β-silicon nitride, nitrogen–silicon divacancy (V_{N}–V_{Si}), charge +1, spin 1, on the N site with 3 Si at a mean 1.73 Å, about C1 symmetry, nucleus: N with 3 Si at 1.73 to 1.75 Å, 2.61 Å from the atom with the most spin / DD-PBE0 on HSE06 geometries / ¹⁴N isotropic hyperfine coupling constant: 5.30 MHz / ¹⁴N anisotropic hyperfine constant b (A∥ = a + 2b): 2.53 MHz / e²Qq/h (¹⁴N): -1.95 MHz / net spin within the atom's Voronoi cell: 0.088 electrons
the gas-phase dissociative ionization e⁻ + MnH(CO)2 → MnH(CO) + CO⁺ + 2 e⁻ / r2SCAN-D4//ωB97X-D3(BJ) (remark: not checked against measurements; a ground state's spin is unsure) / thermodynamic threshold energy at 0 K: 14.73 eV
the gas-phase dissociative ionization e⁻ + Ru(EtCp)Me(CO) → Ru(EtCp)(CO) + CH3⁺ + 2 e⁻ / ωB97M-V//ωB97X-D3(BJ) (remark: not checked against measurements) / thermodynamic threshold energy at 0 K: 12.26 eV
CrF⁻ formation by electron attachment to gas-phase CrF2 with loss of a neutral fluorine atom / r2SCAN-D4//ωB97X-D3(BJ) (remark: not checked against measurements) / thermodynamic threshold energy at 0 K: 4.44 eV
neutral V atom interacting with a neutral Ru atom in vacuum, head-on approach along the lowest potential curve found, at the stated c.m. energy / scalar-relativistic r2SCAN (remark: not checked against measurements; r2SCAN's free V atom has a configuration that isn't the lowest in CCSD(T)) / apsis of the collision at 1 eV: 1.490 Å / apsis of the collision at 3 eV: 1.447 Å / apsis of the collision at 10 eV: 1.347 Å / apsis of the collision at 30 eV: 1.201 Å / apsis of the collision at 100 eV: 0.993 Å
gaseous Cr(CO)4, name: tetracarbonylchromium / ωB97M-V//ωB97X-D3(BJ) (remark: far from the other functionals; a ground state's spin is unsure) / adiabatic IP: 6.25 eV
low-density a-InGaZnO4 (5.24 g/cm³) with interstitial H, q = +1, hydroxyl site: O coordinated by Zn (1.97 Å), In (2.12 Å), In (2.49 Å), next O 2.35 Å away from H / r2SCAN (remark: a learned potential made the glass; this method's wavenumbers just missed their lab check) / O-H stretching frequency in the harmonic approximation: 3588 cm⁻¹ / d_O-H: 0.975 Å / Bader charge of the hydrogen atom: 0.60 e
AlN(0001) with θ(NH2) = 0.75 and θ(NH3) = 0.25 per top-layer Al atom, HfCl4 adsorbed, slab cell with a surface area of 1.00 nm² / r2SCAN+rVV10 (remark: not checked against measurements; the polar slab has an unscreened field) / molecular E_ads, negative for exothermic adsorption: -1.70 eV